First-principles data

Crystal	System	Functional	Remark	Hf 4f7/2 BE shift from the substrate signal [eV]
amorphous HfO2 with 6.7 F per nm²	surface Hf atom (bonded to 6 O, and to Cl of the adsorbate; 3.9 Å below the adsorbate-free surface's top heavy atom) beside intact adsorbed TiCl4, coverage 0.84 per nm²	PBEsol ΔSCF on r2SCAN+rVV10 geometries	its lab check passed, but had no case like this; one small patch, and a learned potential made the glass; the surface is metastable, as it has a lower form; a bond of the surface opens; less sure for a transition metal in a compound	0.49